Computed values

crystal, space group, system, theory, remark, result
NbReSi, "P-62m, no. 189", "(10-10)-oriented surface, 6.0 Å slab", AM05, -, density of states N(E) averaged over approximately E_F ± 0.2 eV 1.014 states/eV per atom
Ag3Sn, "Pmmn, no. 59", "(100)-oriented surface, 9.6 Å slab", PBE, -, density of states N(E) averaged over approximately E_F ± 0.2 eV 0.270 states/eV per atom
Fe2CoAg, "Pmmm, no. 47", -, PBE, -, density of states N(E) averaged over approximately E_F ± 0.2 eV 0.721 states/eV per atom; ⟨v_F⟩ 3.176 10⁵ m/s; spin polarisation near the Fermi level -56.75 %; maximum atom-resolved spin moment 2.688 Bohr magnetons; shear modulus (VRH average) 42.91 GPa; Hill-averaged Young's modulus 116.3 GPa
SiAl2, "P-3m1, no. 164", "(10-10)-oriented surface, 22.2 Å slab", PBE+D3, -, density of states N(E) averaged over approximately E_F ± 0.2 eV 0.382 states/eV per atom
Al, -, "film, in (001) orientation,, ~10 Å thick", LDA, -, density of states N(E) averaged over approximately E_F ± 0.2 eV 0.485 states/eV per atom
SnC, Pnnm, "(001) surface, 5.3 Å film", PW91, -, density of states N(E) averaged over approximately E_F ± 0.2 eV 0.478 states/eV per atom
TiPt3, -, "film, in (111) orientation,, ca. 9 Å thick, outermost platinum exchanged for palladium", PBE, -, density of states N(E) averaged over approximately E_F ± 0.2 eV 0.574 states/eV per atom
L12 Ni3Mn, "Pm-3m, no. 221", "(111)-oriented surface, 6.1 Å slab", PBEsol, -, density of states N(E) averaged over approximately E_F ± 0.2 eV 1.363 states/eV per atom; spin polarisation near the Fermi level -29.40 %; maximum atom-resolved spin moment 3.425 Bohr magnetons
2H-TaS2, "P6_3/mmc, no. 194", -, rVV10, -, density of states N(E) averaged over approximately E_F ± 0.2 eV 0.827 states/eV per atom
NbWO4, "Cmmm, no. 65", -, PBEsol, -, density of states N(E) averaged over approximately E_F ± 0.2 eV 0.498 states/eV per atom
MnSnGe, P4/nmm, "(100) surface, 8.6 Å film", PBE, not the ground state, density of states N(E) averaged over approximately E_F ± 0.2 eV 0.728 states/eV per atom; spin polarisation near the Fermi level -14.62 %; maximum atom-resolved spin moment 2.542 Bohr magnetons
Sn2PbSi, "P2_1/m, no. 11", "(010)-oriented surface, 4.4 Å slab", LDA, -, density of states N(E) averaged over approximately E_F ± 0.2 eV 0.440 states/eV per atom